bare monoclinic-phase ZrO₂ (-111) substrate, surface Zr atom (bonded to 6 O, and to N of the adsorbate; 0.8 Å below the adsorbate-free surface's top heavy atom) beside the adsorbed product of the step SiMe3(NMe2) → SiMe3* + NMe2*, coverage 0.75 × 10¹⁴ cm⁻² by HSE06 ΔSCF on r²SCAN+rVV10 geometries (remark: its lab check passed, but had no case like this; the product may have lower forms; less sure for a transition metal in a compound) => Zr 3d5/2 relative binding energy (substrate line set to zero) 0.21 eV
α-cristobalite SiO₂(101) surface with 2.4 OSi(CH3)3 and 2.4 OH groups per nm², Zr atom (bonded to 4 Cl, and to O of the surface) of intact adsorbed ZrCl4, coverage 0.61 × 10¹⁴ cm⁻² by PBEsol ΔSCF on r²SCAN+rVV10 geometries (remark: not checked against measurements; one of several forms of this termination; less sure for a transition metal in a compound) => shift in Zr 3d5/2 core ionisation energy relative to zirconium attached to 4 Cl in ZrCl₄ gas -1.56 eV